Computed values

Formula & Space group & Method & Remark & Log moment slope with log volume & Hydrostatic bulk modulus [GPa] \\
\hline
ZrTi$_2$Sn & Cmcm, No. 63 & r²SCAN & - & 5.22 & 113 \\
SrZnIrO$_5$ & C2/c, No. 15 & r²SCAN & - & 0.55 & 81.8 \\
Y6IrBi2 & P-62m & r²SCAN+rVV10 & - & 0.09 & 66.7 \\
GaTi$_3$VSe$_8$ & R3m, No. 160 & r²SCAN & - & 0.57 & 57.2 \\
Zr2TiInC & P4/mmm & r²SCAN & - & 2.55 & 139 \\
Y$_{10}$Al$_3$Bi$_3$ & P$\bar{6}$2m, No. 189 & r²SCAN & - & 7.54 & 60.5 \\
Ag4PdF5 & I4/m & r²SCAN & - & -0.74 & 54.6 \\
EuP6N12H4 & Fmm2 & r²SCAN & - & 0.01 & 101 \\
ScCr$_4$Al$_8$ & I4/mmm, No. 139 & r²SCAN & - & 1.11 & 97.2 \\
Fe$_2$Ni$_9$Zn & P4/mmm, No. 123 & r²SCAN & - & 0.46 & 206 \\
Co$_6$CuGa$_5$ & Immm, No. 71 & r²SCAN & - & 3.67 & 158 \\
Mg$_2$Co$_3$Ga & R$\bar{3}$m, No. 166 & r²SCAN & - & 0.66 & 116 \\
TbCoSn & Pnma & r²SCAN & 4f moments left out & 1.07 & 75.4 \\
CrFePd$_6$ & P4/mmm, No. 123 & r²SCAN & - & 0.48 & 173 \\
Y$_4$MgNi & F$\bar{4}$3m, No. 216 & r²SCAN & - & 16.0 & 47.6 \\
Ho$_2$Ni$_3$B$_6$ & Cmmm, No. 65 & r²SCAN & 4f moments left out & 5.03 & 199 \\
ScCoBi & F$\bar{4}$3m, No. 216 & r²SCAN & - & 2.33 & 83.0 \\
MnCo5 & P4/mmm & r²SCAN & - & 0.45 & 185 \\
Co$_2$TaTe$_2$ & Pnma, No. 62 & r²SCAN+rVV10 & - & 0.71 & 40.5 \\
FePd$_2$Ag & P4/mmm, No. 123 & r²SCAN & - & 0.17 & 149 \\
Mn2RhPt & I4/mmm & r²SCAN & - & 0.63 & 164 \\
Ti$_7$Nb$_3$Ga$_3$Sb$_3$ & P$\bar{6}$2m, No. 189 & r²SCAN & - & 3.19 & 135 \\
Sc$_4$NbCo$_5$ & P4/mmm, No. 123 & r²SCAN & - & 1.65 & 114 \\
Y2FeAl3 & R-3m & r²SCAN & - & 0.73 & 82.8 \\